DFT results

Task: estimate the HSE06-D3(BJ)//r2SCAN+rVV10 result for the etch step (*Si)SiF3 + HF(g) + H2O(g) → *SiH + H2O(g) + SiF4(g) (HF breaking the last Si-Si back bond, with H2O as the proton's relay; once the site has reacted with 2 HF) on (100)-oriented Si$_{0.5}$Ge$_{0.5}$ with a 2×1 surface whose dimer atoms each carry one H (starting coordination of the Si site: 3 F at 1.58, 1.59, 1.59 Å + 1 Si at 2.33 Å, scissile bond 2.33 Å, A$_{cell}$ = 1.22 nm²) (remark: not checked against measurements; one random arrangement of the alloy).
Answer: combined adsorption energy E$_{ads}$ of both molecules in the pre-reaction complex (negative if favourable) -0.70 eV

Task: estimate the PBEsol + defect scattering theory result for interstitial C in RuAl (Pm-3m) (remark: not checked against measurements).
Answer: residual resistivity per atomic percent in the dilute limit 3.43 μΩ cm per at.%